DFT results

[r2SCAN + harmonic transition-state theory] single oxygen vacancy near the interface between (100)-oriented orthorhombic Hf0.5Zr0.5O2 and the amorphous Al2O3 beneath it, 2.1 Å into the orthorhombic Hf0.5Zr0.5O2 from interface 1, total charge +1, reaction: H in the O vacancy → the vacancy + H on a nearby anion (remark: one path at one site in one model; only H's modes are counted; no tunnelling; not checked against measurements): H/D KIE for the forward step at 125 °C = 0.7, H/D KIE for the forward step at 400 °C = 1.0
[r2SCAN + harmonic transition-state theory] vacant O site near the boundary between a nitrided SiO2 film and the polar faces of the 4H polytype of SiC, 2.1 Å into the amorphous SiO2 from interface 1, the Si face, (0001), of 4H-SiC against nitrided SiO2, total charge 0, reaction: Si-Si + H2O → Si-OH + H-Si (remark: one path at one site in one model; only H's modes are counted, with one too many at the saddle; no tunnelling; not checked against measurements): H/D KIE for the forward step at 125 °C = 2.1, H/D KIE for the forward step at 400 °C = 1.5, reverse-rate isotope ratio, H over D, at T = 125 °C = 1.2, reverse-rate isotope ratio, H over D, at T = 400 °C = 1.1
[r2SCAN + harmonic transition-state theory] ordinary near-interfacial Si–Si bond in a SiO2-on-Si0.5Ge0.5(001) stack (Si0.5Ge0.5 strained to a_∥ = a_Si), 1.6 Å into the Si0.5Ge0.5 from interface 1, total charge 0, reaction: Si-Si + HCl → Si-Cl + H-Si (remark: one path at one site in one model; more than one step, with one saddle converged; only H's modes are counted; no tunnelling; not checked against measurements): H/D KIE for the forward step at 125 °C = 2.7, H/D KIE for the forward step at 400 °C = 2.0, reverse-rate isotope ratio, H over D, at T = 125 °C = 2.4, reverse-rate isotope ratio, H over D, at T = 400 °C = 1.8
[r2SCAN + harmonic transition-state theory] Si dangling bond with two Si and one O back bonds near the Si(001)/HfO2 interface, 0.4 Å into the Si from interface 1, the upper (001) face of Si against HfO2, total charge 0, reaction: Si-H + H2O → Si-OH + H2 (remark: one path at one site in one model; more than one step, with one saddle converged; the reactants have a lower arrangement; the start differs between HSE06 and r2SCAN; only H's modes are counted, with one too many at the saddle; no tunnelling; not checked against measurements): H/D KIE for the forward step at 125 °C = 3.6, H/D KIE for the forward step at 400 °C = 2.0